compound, case, method, remark, isotropic hyperfine coupling constant of ¹⁷⁷Hf [MHz], axial part (A∥ − A_iso)/2 of the ¹⁷⁷Hf hyperfine tensor [MHz]
ferroelectric orthorhombic HfO2, "complex formed by a native O interstitial and a native O interstitial, charge -1, spin 1/2, about C1 symmetry, nucleus: Hf with 9 O at 2.03 to 2.85 Å, 2.08 Å from the atom with the most spin", r2SCAN on HSE06 geometries, this charge is never the stable one; the electron may be partly the host's own; the isotropic part lacks core polarization, -24.2, 0.88